Computed values

When the (11-20) surface of CsScS2 (space group R3m) (17.2 Å film) is calculated with HSE06, the mean distance to the nearest neighbour is 2.735 Å, the distance between the film's outermost nuclei is 17.41 Å and the shortest distance between two atoms is 2.411 Å.
We ran HSE06 on Ba substituting for Sr (10-fold site) in Sr4OCl6 (space group P63mc) (1 in 16) and found that its substitution energy is -0.13 eV.
We ran HSE06 on a neutral vacant Sb site (site 6 of 6) in ordered In0.125Ga0.875Sb (space group Pmm2) (32-atom cell) and found that its calculated gap between filled and empty levels is 0.000 eV.
When a neutral P-on-Sb antisite (next to 3 Ga and 1 In) in In2Ga3P3Sb2 (space group Cm) (30-atom cell, from the pure elements) is calculated with mBEEF (remark: doubtful: it includes the strain energy of another functional's geometry), the formation energy is -0.45 eV.
When a neutral Fe vacancy (site 2 of 2) in Fe3Co5 (space group R-3m) (32-atom cell) is calculated with r2SCAN+rVV10, the density of states within about 0.4 eV of the Fermi level is 0.576 states/eV per atom, the spin polarisation near the Fermi level is -52.07 %, the net spin moment of the cell is 68.93 μB and the largest spin moment on one atom is 3.066 μB.
When ordered Ba1.5Ca0.5ZnNSb (space group Pm) is calculated with MACE-MPA-0 (machine-learned potential), the bulk modulus is 38 GPa.
When neutral antisite I on the Te sublattice in CoTeI (space group Pmmn) (24-atom cell) is calculated with LDA, the density of states within about 0.4 eV of the Fermi level is 0.806 states/eV per atom, the net spin moment of the cell is 0.007 μB and the largest spin moment on one atom is 0.003 μB.
We ran optPBE-vdW on RuNiCu8Al2 (space group P3m1) and found that its density of states within about 0.4 eV of the Fermi level is 0.583 states/eV per atom.
We ran PBEsol+DMFT on a thin (110)-oriented layer of PdNi4 (about 8 Å thick ({210} on the underlying cubic axes)) and found that its largest lasting moment of a d shell in the paramagnet is 0.856 μB, its largest instantaneous moment of a d shell is 1.041 μB and its mass enhancement of the quasiparticles is 3.366.
We ran LDA on a two-dimensional (2D) nanosheet of MnSnSe4 and found that its work function is 5.61 eV.
We ran r2SCAN on AuCuNi3Sn2 (space group Cm) and found that its volume is 15.7 Å³ per atom.
When FeCoSi (space group P-62m) is calculated with r2SCAN, the lowest optical phonon at the zone centre (negative if imaginary) is 165.8 cm⁻¹.
When MnRhAs (space group P63mc) is calculated with PBEsol, the density of states within about 0.2 eV of the Fermi level is 0.467 states/eV per atom, the spin polarisation near the Fermi level is 1.30 %, the shear modulus (Hill average) is 34.68 GPa, the Young's modulus (Hill average) is 96.78 GPa, the elastic constant C11 is 230.8 GPa and the elastic constant C12 is 181.3 GPa.
When Cu replacing Ti in TiRh3 (space group Pm-3m) (1 in 8) is calculated with r2SCAN, the density of states within about 0.4 eV of the Fermi level is 0.889 states/eV per atom.
We ran LDA on Ag replacing Co in gamma′-TaCo3 (1 in 24) and found that its density of states within about 0.4 eV of the Fermi level is 1.123 states/eV per atom.
We ran HSE06 on the (11-20) surface of CaRu2O6 (space group P-31m) (5.2 Å film) and found that its ionization energy is 5.33 eV.